Relaxed structures from a DFT study of an O vacancy near the interface of amorphous Al2O3 on β-Ga2O3(-201)

They can include metastable forms and reference structures, such as a clean host or a free molecule. Learned potentials proposed many of the starting structures, and made any amorphous part.

A reaction's end (Al48Ga60H2O161, charge +2), relaxed in r2SCAN:
271
Lattice="10.5862 0 0 0.3246 10.5813 0 0 0 25.3893" pbc="T T T"
Al 0.459 9.939 0.015
Ga 5.972 8.669 0.117
Ga 3.678 6.655 0.194
Ga 9.879 2.256 0.332
Ga 7.825 0.128 0.41
Ga 1.684 4.242 0.413
O 3.37 4.855 0.831
O 5.444 6.937 0.804
O 0.98 2.686 1.095
O 6.222 4.003 1.149
O 0.385 5.513 1.092
O 7.588 9.074 1.078
O 4.766 9.931 1.119
O 9.586 0.459 1.193
O 3.88 1.904 1.228
O 8.38 6.115 1.18
O 6.652 1.394 1.302
O 2.614 7.67 1.295
O 10.474 8.479 1.336
O 1.843 10.42 1.306
O 8.843 3.35 1.462
Ga 6.459 5.859 2.001
Ga 4.337 3.748 2.059
Ga 3.209 9.266 2.138
Ga 2.076 1.595 2.195
Ga 1.037 7.164 2.231
Ga 8.693 8.003 2.178
Ga 5.076 0.773 2.393
Ga 7.279 2.864 2.464
Ga 9.389 4.924 2.481
Ga 10.835 10.095 2.62
O 4.944 5.287 3.13
O 2.775 3.187 3.183
O 7.137 7.328 3.184
O 3.311 0.378 3.272
O 5.504 2.524 3.316
O 9.881 6.703 3.281
O 7.668 4.592 3.369
O 4.279 8.188 3.441
O 1.496 8.824 3.399
O 0.639 1.056 3.491
O 2.06 6.029 3.452
O 9.265 9.42 3.518
O 10.513 3.928 3.617
O 6.429 10.263 3.581
O 8.303 1.754 3.677
Ga 3.784 6.481 3.926
Ga 5.99 8.515 3.966
Ga 10.02 2.244 4.131
Ga 1.664 4.343 4.061
Ga 7.789 0.078 4.171
Ga 3.122 0.558 5.094
Ga 5.33 2.703 5.136
Ga 9.73 6.898 5.131
Ga 7.562 4.698 5.195
Ga 1.41 8.953 5.22
O 4.822 1.025 5.688
O 7.022 3.036 5.821
O 9.22 5.237 5.766
O 0.808 7.322 5.773
O 3.079 9.464 5.757
O 2.031 1.756 5.937
O 4.184 3.868 5.922
O 1.467 4.517 5.939
O 6.368 5.901 5.877
O 3.654 6.634 5.861
O 5.918 8.7 5.917
O 9.856 2.384 6
O 10.829 10.207 5.951
O 7.614 0.201 6.093
O 8.589 8.078 6.053
Ga 6.123 10.47 6.765
Ga 4.802 5.394 6.918
Ga 7.022 7.337 6.87
Ga 4.071 8.342 6.942
Ga 9.359 9.609 6.936
Ga 0.532 1.168 6.992
Ga 8.166 2.043 6.995
Ga 2.64 3.283 6.957
Ga 10.283 4.171 6.99
Ga 1.875 6.25 6.954
O 4.758 9.904 7.946
O 9.267 0.761 8.015
O 0.899 2.913 7.992
O 8.714 3.579 8.008
O 3.099 5.04 7.985
O 0.332 5.683 8.008
O 5.306 7.146 7.951
O 2.52 7.79 7.959
O 6.442 1.454 8.111
O 1.558 0.062 8.193
O 3.69 2.193 8.158
O 5.895 4.359 8.167
O 8.058 6.449 8.214
O 10.254 8.555 8.232
H 7.415 9.341 8.267
Ga 3.252 0.502 8.76
Ga 5.242 2.817 8.837
Ga 7.576 4.769 8.825
Ga 9.766 6.865 8.806
Ga 1.387 8.97 8.796
H 6.581 0.961 8.946
Ga 5.181 7.264 9.841
Ga 9.236 0.907 9.91
Ga 0.804 3.065 9.867
Ga 2.97 5.189 9.869
Ga 7.391 9.331 9.926
O 0.352 1.357 10.377
O 2.522 3.48 10.369
O 4.687 5.588 10.398
O 6.88 7.663 10.416
O 9.082 9.797 10.423
O 5.913 0.053 10.54
O 3.154 0.655 10.606
O 8.033 2.118 10.592
O 10.218 4.259 10.609
O 1.821 6.379 10.643
O 4.023 8.476 10.576
O 1.272 9.108 10.636
O 5.291 2.804 10.665
O 7.472 4.895 10.671
O 9.668 7.002 10.658
Ga 1.373 0.293 11.643
Ga 4.66 10.015 11.617
Ga 6.5 1.565 11.694
Ga 3.535 2.442 11.683
Ga 8.679 3.669 11.657
Ga 5.699 4.561 11.735
Ga 0.266 5.782 11.69
Ga 7.907 6.634 11.74
Ga 2.474 7.897 11.662
Ga 10.11 8.739 11.703
O 1.993 1.833 12.62
O 10.723 10.308 12.621
O 4.753 1.182 12.695
O 6.938 3.302 12.728
O 4.129 3.986 12.662
O 6.328 6.091 12.698
O 8.532 8.191 12.658
O 2.897 9.628 12.655
O 7.551 0.447 12.811
O 9.735 2.578 12.794
O 1.321 4.687 12.821
O 9.128 5.421 12.763
O 0.696 7.546 12.784
O 5.717 8.93 12.777
O 3.486 6.861 12.914
Ga 9.238 0.913 13.369
Ga 0.829 3.022 13.399
Ga 7.383 9.368 13.437
Ga 2.971 5.181 13.471
Ga 5.171 7.309 13.465
Al 2.8 9.742 14.44
Al 4.677 1.213 14.523
Al 6.897 3.388 14.548
Al 9.146 5.504 14.604
Al 0.571 7.65 14.617
O 4.467 10.148 14.911
O 6.309 1.758 14.972
O 8.562 3.877 15.048
O 1.306 0.268 15.126
O 0.201 5.975 15.099
O 9.092 0.991 15.189
O 0.745 2.936 15.216
O 5.674 4.541 15.195
O 2.177 8.243 15.153
O 3.532 2.318 15.337
O 2.89 5.067 15.268
O 8.015 6.689 15.299
O 5.341 7.391 15.298
O 7.269 9.503 15.259
O 9.989 8.767 15.393
Al 6.438 6.084 15.92
Al 1.862 1.73 16.011
Al 7.304 0.693 16.127
Al 4.071 3.903 16.097
Al 9.643 2.746 16.217
Al 5.564 9.064 16.17
Al 10.502 10.365 16.182
Al 8.464 8.302 16.434
Al 1.361 5.159 16.451
O 5.639 0.147 17.044
O 7.965 2.282 17.037
Al 2.346 8.318 16.97
O 0.115 1.389 17.118
O 10.473 4.185 17.181
O 3.956 9.061 17.249
O 8.721 10.214 17.24
O 1.501 6.79 17.334
O 6.746 8.083 17.332
O 2.647 4.164 17.419
O 6.94 5.249 17.381
O 1.048 9.474 17.442
O 2.612 1.048 17.543
O 5.095 3.518 17.655
O 9.311 7.191 17.697
Al 4.096 0.151 17.918
Al 6.973 3.404 18.088
Al 1.085 0.441 18.285
Al 8.217 5.934 18.36
Al 3.808 4.105 18.719
Al 0.326 7.41 18.689
Al 7.785 0.519 18.835
Al 10.213 4.092 18.916
O 8.46 4.244 18.985
Al 6.62 8.253 19.112
O 6.623 1.902 19.156
O 10.699 5.736 19.55
O 2.1 7.898 19.614
O 4.37 0.431 19.667
O 4.169 5.55 19.659
O 7.48 6.791 19.717
O 4.919 8.325 19.715
O 7.536 9.615 19.713
O 9.133 0.673 19.904
O 0.46 2.856 19.852
O 10.298 8.574 19.92
O 1.162 0.164 19.953
O 3.487 2.924 19.993
Al 3.601 7.162 20.114
Al 5.214 2.051 20.273
Al 1.939 3.051 20.81
Al 1.23 9.095 20.84
Al 4.408 9.699 20.794
Al 10.525 1.263 20.9
Al 9.054 9.584 20.864
O 5.812 3.706 20.963
Al 5.027 5.286 21.332
Al 0.328 5.806 21.297
Al 7.985 6.476 21.388
O 1.663 4.642 21.663
O 9.245 5.225 21.844
O 4.079 6.846 21.805
O 2.906 9.412 21.766
O 8.643 8.014 21.921
O 10.599 10.225 21.929
O 5.399 1.461 21.976
O 1.568 1.809 21.95
O 0.905 7.307 22.001
O 6.406 6.226 22.075
O 5.526 9.304 22.101
O 9.494 2.196 22.248
O 8.14 10.521 22.336
Al 6.153 0.053 22.748
Al 5.607 3.126 22.746
O 4.292 4.397 22.767
Al 5.479 7.622 22.821
Al 8.894 3.728 22.892
Al 9.261 0.63 23.204
Al 2.648 4.746 23.156
O 7.193 3.697 23.48
Al 3.098 9.39 23.55
Al 1.734 1.704 23.668
Al 0.971 7.355 23.729
Al 8.62 8.286 23.662
O 6.915 7.949 24.002
O 3.048 0.512 24.104
O 2.059 3.391 24.147
O 2.174 6.103 24.229
O 4.26 8.132 24.201
O 9.858 7.036 24.251
O 1.521 8.933 24.272
O 0.233 1.019 24.368
O 5.272 2.412 24.405
O 9.738 4.124 24.436
O 9.401 9.719 24.421
O 6.201 10.488 24.516
O 8.247 1.672 24.702
Al 4.484 0.97 25.123
Al 6.821 2.887 25.114
Al 9.574 5.653 25.298

A reaction's end (Al48Ga60H2O161, charge +2), relaxed in r2SCAN:
271
Lattice="10.5862 0 0 0.3246 10.5813 0 0 0 25.3893" pbc="T T T"
Al 0.468 9.925 0.013
Ga 5.984 8.664 0.121
Ga 3.696 6.645 0.192
Ga 9.893 2.243 0.328
Ga 7.836 0.122 0.405
Ga 1.698 4.234 0.407
O 3.385 4.846 0.817
O 5.46 6.931 0.8
O 0.993 2.677 1.082
O 6.233 4.001 1.132
O 0.399 5.503 1.081
O 7.604 9.067 1.066
O 4.775 9.927 1.104
O 9.596 0.452 1.184
O 3.888 1.898 1.214
O 8.396 6.118 1.168
O 6.662 1.399 1.274
O 2.629 7.663 1.282
O 10.491 8.471 1.321
O 1.852 10.412 1.293
O 8.853 3.35 1.435
Ga 4.353 3.743 2.049
Ga 6.478 5.856 1.999
Ga 3.221 9.258 2.13
Ga 2.087 1.59 2.185
Ga 1.056 7.155 2.221
Ga 8.707 7.996 2.172
Ga 5.082 0.774 2.383
Ga 7.293 2.862 2.447
Ga 9.414 4.915 2.462
Ga 10.851 10.091 2.614
O 4.96 5.28 3.119
O 2.788 3.18 3.172
O 7.15 7.331 3.185
O 3.314 0.368 3.253
O 5.515 2.525 3.29
O 7.686 4.601 3.333
O 9.905 6.693 3.265
O 2.079 6.019 3.444
O 4.295 8.179 3.435
O 1.518 8.812 3.378
O 0.652 1.055 3.479
O 9.284 9.408 3.499
O 6.446 10.258 3.541
O 8.324 1.741 3.635
O 10.529 3.919 3.604
Ga 3.805 6.47 3.929
Ga 6.001 8.524 3.973
Ga 7.801 0.07 4.143
Ga 10.029 2.237 4.132
Ga 1.681 4.333 4.063
Ga 3.119 0.559 5.074
Ga 5.342 2.712 5.114
Ga 9.762 6.875 5.114
Ga 7.583 4.69 5.158
Ga 1.457 8.928 5.197
O 4.823 1.025 5.619
O 7.049 3.034 5.746
O 3.112 9.457 5.739
O 9.233 5.226 5.75
O 6.364 5.865 5.849
O 0.834 7.31 5.761
O 2.043 1.753 5.939
O 4.187 3.86 5.911
O 1.481 4.504 5.939
O 3.675 6.623 5.858
O 5.95 8.718 5.927
O 10.889 10.201 5.903
O 7.661 0.137 6.042
O 9.854 2.38 5.993
O 8.618 8.047 6.035
Ga 5.805 0.009 6.798
Ga 7.026 7.307 6.794
Ga 9.416 9.603 6.844
Ga 4.816 5.358 6.932
Ga 1.893 6.236 6.947
Ga 4.11 8.344 6.922
Ga 0.531 1.171 6.982
Ga 8.108 2.019 7.006
Ga 2.672 3.262 6.973
Ga 10.29 4.151 6.975
O 5.326 7.128 7.929
O 4.773 9.897 7.941
O 9.315 0.741 7.964
O 6.532 1.387 7.966
O 0.915 2.909 7.988
O 8.725 3.565 8.007
O 3.105 5.032 7.979
O 0.331 5.68 7.998
O 2.545 7.785 7.95
O 1.568 0.064 8.188
O 3.74 2.176 8.171
O 5.894 4.301 8.177
O 8.05 6.448 8.182
O 10.264 8.557 8.193
H 7.449 9.005 8.44
H 7.467 9.756 8.447
Ga 3.265 0.496 8.75
Ga 5.415 2.627 8.778
Ga 7.568 4.761 8.781
Ga 9.757 6.875 8.77
Ga 1.397 8.968 8.755
Ga 9.178 0.904 9.83
Ga 5.201 7.3 9.803
Ga 0.788 3.052 9.852
Ga 2.993 5.174 9.854
O 0.296 1.356 10.366
O 2.495 3.486 10.37
O 4.694 5.624 10.389
O 6.915 7.639 10.357
O 9.118 9.78 10.368
O 3.124 0.661 10.604
O 8.018 2.093 10.612
O 5.285 2.787 10.635
O 10.211 4.246 10.623
O 7.477 4.871 10.648
O 9.678 6.998 10.637
O 4.046 8.479 10.599
O 1.297 9.095 10.613
O 5.87 0.008 10.692
O 1.839 6.362 10.658
Ga 7.444 9.299 10.879
Ga 1.351 0.316 11.613
Ga 8.671 3.626 11.626
Ga 2.507 7.885 11.634
Ga 10.189 8.74 11.636
Ga 6.451 1.592 11.695
Ga 3.515 2.448 11.654
Ga 5.678 4.553 11.688
Ga 0.266 5.774 11.674
Ga 7.897 6.551 11.677
Ga 4.602 10.041 11.666
O 8.375 8.337 12.438
O 1.967 1.843 12.605
O 4.113 3.998 12.632
O 10.724 10.299 12.617
O 4.704 1.212 12.73
O 6.922 3.298 12.721
O 6.323 6.074 12.683
O 2.884 9.63 12.657
O 7.532 0.401 12.795
O 9.708 2.579 12.813
O 1.297 4.697 12.838
O 9.117 5.467 12.76
O 0.646 7.554 12.789
O 5.737 8.918 12.795
O 3.472 6.872 12.937
Ga 9.227 0.9 13.354
Ga 0.81 3.024 13.394
Ga 2.958 5.179 13.463
Ga 5.171 7.283 13.466
Ga 7.349 9.38 13.585
Al 2.786 9.749 14.442
Al 4.652 1.226 14.544
Al 6.887 3.393 14.54
Al 9.136 5.521 14.597
Al 0.556 7.66 14.621
O 4.459 10.147 14.915
O 6.3 1.757 14.97
O 8.551 3.897 15.037
O 1.294 0.279 15.126
O 0.186 5.987 15.106
O 9.068 0.983 15.177
O 0.729 2.944 15.213
O 5.665 4.549 15.194
O 2.156 8.256 15.16
O 2.88 5.072 15.263
O 8.003 6.721 15.278
O 5.34 7.399 15.304
O 7.258 9.509 15.349
O 3.514 2.33 15.357
O 9.956 8.779 15.385
Al 6.438 6.088 15.919
Al 1.841 1.741 16.018
Al 4.059 3.917 16.102
Al 7.287 0.73 16.168
Al 9.633 2.769 16.209
Al 5.531 9.064 16.212
Al 10.492 10.381 16.172
Al 1.353 5.17 16.451
Al 8.456 8.317 16.481
O 7.953 2.315 17.014
Al 2.323 8.33 16.98
O 5.607 0.165 17.054
O 0.094 1.402 17.111
O 10.466 4.195 17.182
O 1.486 6.798 17.334
O 3.932 9.071 17.262
O 8.707 10.237 17.266
O 2.645 4.182 17.423
O 6.95 5.257 17.375
O 6.731 8.087 17.36
O 1.024 9.49 17.435
O 2.585 1.059 17.551
O 5.095 3.53 17.657
O 9.303 7.195 17.707
Al 4.069 0.168 17.933
Al 6.971 3.412 18.09
Al 1.054 0.453 18.292
Al 8.217 5.932 18.373
Al 3.807 4.114 18.723
Al 0.326 7.403 18.704
Al 7.783 0.505 18.871
Al 10.212 4.087 18.919
O 8.458 4.24 18.988
O 6.627 1.897 19.148
Al 6.612 8.247 19.14
O 10.694 5.731 19.552
O 2.095 7.894 19.608
O 4.364 0.436 19.675
O 4.171 5.557 19.659
O 7.477 6.784 19.729
O 4.909 8.329 19.72
O 7.534 9.606 19.736
O 0.466 2.848 19.843
O 9.144 0.668 19.911
O 10.296 8.57 19.925
O 1.165 0.155 19.954
O 3.49 2.925 19.988
Al 3.595 7.165 20.122
Al 5.217 2.054 20.271
Al 1.942 3.046 20.807
Al 1.23 9.09 20.847
Al 4.407 9.703 20.802
Al 10.534 1.255 20.911
Al 9.061 9.574 20.884
O 5.818 3.707 20.951
Al 5.03 5.285 21.331
Al 0.329 5.799 21.301
Al 7.988 6.469 21.401
O 1.666 4.636 21.657
O 9.248 5.217 21.84
O 4.081 6.842 21.807
O 2.908 9.403 21.766
O 1.575 1.802 21.945
O 8.649 8.006 21.929
O 10.607 10.216 21.932
O 5.411 1.458 21.967
O 0.912 7.301 21.995
O 6.407 6.221 22.079
O 5.532 9.301 22.099
O 9.505 2.19 22.242
O 8.149 10.52 22.331
Al 6.162 0.05 22.745
Al 5.615 3.121 22.742
O 4.296 4.388 22.757
Al 5.483 7.619 22.826
Al 8.902 3.718 22.891
Al 9.265 0.627 23.212
Al 2.654 4.738 23.152
O 7.202 3.688 23.473
Al 3.105 9.381 23.552
Al 1.744 1.696 23.665
Al 0.981 7.346 23.726
Al 8.628 8.274 23.672
O 6.921 7.943 24
O 3.06 0.504 24.093
O 2.07 3.382 24.138
O 2.182 6.095 24.22
O 9.869 7.026 24.243
O 4.266 8.123 24.198
O 1.529 8.925 24.265
O 0.243 1.01 24.361
O 5.28 2.403 24.393
O 9.755 4.122 24.42
O 9.41 9.711 24.415
O 6.212 10.481 24.508
O 8.263 1.661 24.684
Al 4.494 0.961 25.117
Al 6.828 2.873 25.111
Al 9.585 5.643 25.29

A reaction's end (Al48Ga60H2O161, charge +2), relaxed in r2SCAN:
271
Lattice="10.5862 0 0 0.3246 10.5813 0 0 0 25.3893" pbc="T T T"
Al 0.47 9.945 0.017
Ga 5.987 8.679 0.124
Ga 3.696 6.665 0.196
Ga 9.889 2.266 0.332
Ga 7.841 0.138 0.413
Ga 1.695 4.256 0.405
O 3.383 4.866 0.829
O 5.46 6.951 0.817
O 0.99 2.7 1.091
O 6.229 4.012 1.144
O 0.395 5.526 1.089
O 7.603 9.085 1.081
O 4.779 9.937 1.127
O 9.601 0.469 1.193
O 3.888 1.91 1.226
O 8.392 6.142 1.18
O 6.661 1.405 1.296
O 2.641 7.678 1.308
O 10.501 8.491 1.333
O 1.858 10.432 1.309
O 8.851 3.373 1.45
Ga 6.479 5.875 2.011
Ga 4.351 3.756 2.054
Ga 3.226 9.278 2.149
Ga 2.087 1.61 2.193
Ga 1.056 7.174 2.229
Ga 8.71 8.016 2.18
Ga 5.088 0.784 2.393
Ga 7.286 2.885 2.457
Ga 9.406 4.941 2.473
Ga 10.864 10.11 2.621
O 4.963 5.293 3.13
O 2.786 3.199 3.18
O 7.15 7.355 3.211
O 3.322 0.387 3.279
O 5.511 2.531 3.312
O 7.675 4.631 3.349
O 9.902 6.72 3.277
O 1.533 8.841 3.406
O 0.652 1.079 3.49
O 2.077 6.042 3.453
O 4.296 8.204 3.481
O 9.294 9.424 3.501
O 8.322 1.768 3.639
O 10.524 3.947 3.611
O 6.445 10.278 3.581
Ga 3.805 6.484 3.92
Ga 6.006 8.543 4.004
Ga 7.819 0.091 4.131
Ga 10.024 2.265 4.128
Ga 1.676 4.355 4.059
Ga 3.137 0.577 5.097
Ga 5.351 2.711 5.137
Ga 9.745 6.915 5.127
Ga 7.561 4.751 5.177
Ga 1.455 8.959 5.228
O 4.83 1.03 5.694
O 7.049 3.08 5.758
O 9.226 5.259 5.757
O 0.828 7.332 5.769
O 3.116 9.491 5.813
O 4.194 3.879 5.909
O 1.474 4.527 5.937
O 6.371 5.941 5.904
O 3.678 6.625 5.86
O 10.866 10.214 5.919
O 7.693 0.185 6.024
O 2.045 1.765 5.953
O 9.849 2.41 5.992
O 8.593 8.084 6.048
O 5.903 8.779 6
Ga 5.912 0.018 6.799
Ga 4.828 5.361 6.946
Ga 7.033 7.376 6.904
Ga 4.085 8.272 6.888
Ga 9.392 9.623 6.895
Ga 0.5 1.196 6.966
Ga 8.112 2.058 7.018
Ga 2.657 3.305 6.954
Ga 10.276 4.174 6.979
Ga 1.87 6.249 6.962
O 2.531 7.805 7.943
O 9.305 0.765 7.98
O 6.53 1.419 7.964
O 0.91 2.923 7.992
O 8.724 3.592 8.013
O 3.103 5.056 7.981
O 0.329 5.688 8.004
O 5.303 7.179 7.985
O 4.731 10.022 8.09
O 1.517 0.074 8.174
O 3.73 2.247 8.162
O 5.902 4.322 8.188
O 8.058 6.459 8.226
O 10.26 8.56 8.215
H 7.346 9.301 8.268
Ga 3.083 0.692 8.812
Ga 5.418 2.651 8.789
Ga 7.576 4.773 8.826
Ga 9.769 6.875 8.804
Ga 1.39 8.971 8.79
H 5.199 9.851 8.931
Ga 9.2 0.918 9.858
Ga 0.766 3.071 9.866
Ga 2.972 5.153 9.866
Ga 5.186 7.229 9.89
Ga 7.393 9.34 9.93
O 0.321 1.357 10.37
O 2.491 3.457 10.372
O 4.681 5.559 10.41
O 6.885 7.659 10.428
O 9.075 9.805 10.406
O 6.139 10.541 10.546
O 3.102 0.659 10.636
O 8.016 2.113 10.589
O 5.287 2.756 10.637
O 10.19 4.263 10.611
O 1.821 6.356 10.637
O 4.017 8.463 10.575
O 1.267 9.104 10.63
O 7.463 4.893 10.674
O 9.67 7.007 10.655
Ga 6.468 1.531 11.641
Ga 1.334 0.296 11.656
Ga 3.517 2.425 11.682
Ga 8.656 3.655 11.658
Ga 5.698 4.527 11.726
Ga 0.256 5.776 11.688
Ga 7.895 6.623 11.749
Ga 2.457 7.878 11.658
Ga 10.096 8.732 11.693
Ga 4.625 9.987 11.673
O 1.97 1.825 12.634
O 10.696 10.297 12.623
O 4.729 1.16 12.697
O 6.925 3.288 12.723
O 4.119 3.964 12.651
O 6.312 6.069 12.699
O 8.523 8.187 12.656
O 2.878 9.614 12.661
O 7.515 0.427 12.781
O 9.714 2.568 12.794
O 1.304 4.675 12.818
O 9.118 5.42 12.766
O 0.691 7.54 12.78
O 5.694 8.895 12.81
O 3.472 6.842 12.912
Ga 9.198 0.905 13.354
Ga 0.805 3.014 13.402
Ga 7.363 9.351 13.438
Ga 2.958 5.159 13.462
Ga 5.155 7.271 13.486
Al 2.79 9.732 14.447
Al 4.667 1.204 14.525
Al 6.888 3.378 14.54
Al 9.136 5.498 14.605
Al 0.564 7.642 14.615
O 4.455 10.14 14.916
O 6.301 1.75 14.969
O 8.552 3.87 15.047
O 1.293 0.257 15.127
O 0.192 5.968 15.099
O 9.073 0.977 15.177
O 0.731 2.927 15.218
O 5.666 4.532 15.196
O 2.169 8.233 15.156
O 3.522 2.31 15.339
O 2.88 5.052 15.26
O 8.004 6.682 15.301
O 5.327 7.373 15.317
O 7.26 9.494 15.26
O 9.98 8.757 15.391
Al 6.432 6.07 15.926
Al 1.851 1.72 16.008
Al 7.296 0.685 16.125
Al 4.062 3.895 16.097
Al 9.634 2.742 16.218
Al 5.556 9.056 16.176
Al 10.492 10.357 16.175
Al 8.456 8.296 16.435
Al 1.356 5.154 16.451
O 5.63 0.142 17.043
O 7.96 2.275 17.037
Al 2.339 8.311 16.975
O 0.102 1.379 17.114
O 10.469 4.18 17.182
O 8.715 10.208 17.238
O 1.495 6.783 17.334
O 6.743 8.082 17.337
O 3.947 9.056 17.253
O 2.646 4.167 17.421
O 6.936 5.241 17.388
O 1.037 9.466 17.441
O 2.6 1.042 17.541
O 5.092 3.511 17.655
O 9.305 7.186 17.697
Al 4.088 0.149 17.918
Al 6.971 3.399 18.089
Al 1.073 0.433 18.283
Al 8.213 5.93 18.365
Al 3.809 4.108 18.719
Al 0.321 7.409 18.687
Al 7.787 0.518 18.834
Al 10.213 4.091 18.918
O 8.46 4.239 18.987
Al 6.622 8.254 19.116
O 6.623 1.899 19.157
O 10.697 5.735 19.55
O 2.102 7.897 19.612
O 4.367 0.433 19.667
O 4.173 5.553 19.658
O 7.48 6.79 19.72
O 4.921 8.328 19.718
O 7.538 9.616 19.716
O 9.137 0.673 19.902
O 0.462 2.856 19.852
O 10.298 8.573 19.921
O 1.163 0.161 19.952
O 3.49 2.927 19.993
Al 3.603 7.165 20.114
Al 5.214 2.052 20.272
Al 1.941 3.053 20.809
Al 1.232 9.093 20.84
Al 4.41 9.702 20.796
Al 10.529 1.263 20.899
Al 9.057 9.586 20.865
O 5.816 3.708 20.96
Al 5.033 5.289 21.33
Al 0.332 5.81 21.296
Al 7.989 6.48 21.391
O 1.667 4.646 21.66
O 9.25 5.229 21.843
O 4.083 6.848 21.806
O 2.909 9.412 21.767
O 1.574 1.81 21.948
O 8.646 8.018 21.922
O 10.602 10.227 21.928
O 5.403 1.463 21.975
O 0.911 7.311 21.999
O 6.41 6.229 22.079
O 5.527 9.307 22.104
O 9.5 2.2 22.246
O 8.144 10.523 22.34
Al 6.157 0.056 22.749
Al 5.613 3.129 22.743
O 4.298 4.401 22.765
Al 5.484 7.625 22.824
Al 8.901 3.732 22.891
Al 9.267 0.635 23.206
Al 2.655 4.752 23.152
O 7.2 3.7 23.478
Al 3.106 9.392 23.551
Al 1.743 1.709 23.666
Al 0.977 7.36 23.728
Al 8.626 8.295 23.662
O 6.922 7.956 24.004
O 3.057 0.515 24.103
O 2.07 3.396 24.143
O 2.177 6.105 24.23
O 9.865 7.046 24.249
O 4.265 8.13 24.204
O 1.531 8.937 24.274
O 0.242 1.025 24.367
O 5.279 2.416 24.402
O 9.748 4.136 24.43
O 9.41 9.726 24.424
O 6.203 10.491 24.517
O 8.259 1.68 24.701
Al 4.491 0.976 25.122
Al 6.828 2.891 25.112
Al 9.58 5.663 25.296
